Ti2O3F2 (space group Cmmm), (001) surface | r²SCAN | ionization energy 9.01 eV
YMgAlGeO6 (space group P21/c), (22-1) surface | r²SCAN | ionization energy 6.62 eV
La2NiO4 (space group P42/ncm), (113) surface | r²SCAN | ionization energy 4.15 eV
Ge2NbOF7 (space group P2_1), (10-1) surface plane | r²SCAN+rVV10 | ionization energy 7.36 eV
PtSbAs (space group Pca2_1), (010) surface plane | r²SCAN+rVV10 | ionization energy 5.18 eV
NaNi2AlO6 (space group Pmm2), (010) surface plane, nonmagnetic calculation | r²SCAN+U+rVV10 | ionization energy 6.86 eV
MgBeC (space group P63/mmc), (10-11) surface | r²SCAN | ionization energy 2.99 eV
zinc germanium dinitride (ZnGeN2) (space group Pca2_1), (010) surface plane | r²SCAN | ionization energy 6.11 eV
HfNb2O6 (space group P42/mnm), (100) surface | r²SCAN | ionization energy 4.78 eV
3R-copper(I) aluminate, (01-12) surface plane | r²SCAN+rVV10 | ionization energy 4.79 eV
K6Sn2SiS9 (space group Pnma), (011) surface | r²SCAN | ionization energy 4.80 eV
AlSiO3 (space group P-31m), (10-10) surface | r²SCAN | ionization energy 6.10 eV
CuMgSi3N5 (space group Cc), (010) surface plane | r²SCAN+rVV10 | ionization energy 3.14 eV
SnGe3S6 (space group P21), (100) surface | r²SCAN | ionization energy 6.00 eV
Li5TiP3 (space group Imm2), (010) surface | r²SCAN | ionization energy 4.39 eV
ordered Cd0.5Zn0.5Te (space group P-4m2), (112) surface plane | r²SCAN+rVV10 | ionization energy 5.46 eV